{"formula": "Ca2Hf7O16", "sg": "R-3", "case": "interstitial Hf, in the growth that favours it most", "xc": "r2SCAN with HSE06 band edges", "midgap formation energy [eV]": 0.85}
{"formula": "CdInPS", "sg": "R3m", "case": "interstitial H, in the growth that favours it most", "xc": "r2SCAN+rVV10 with HSE06 band edges", "remark": "further charges may be stable", "midgap formation energy [eV]": 1.19}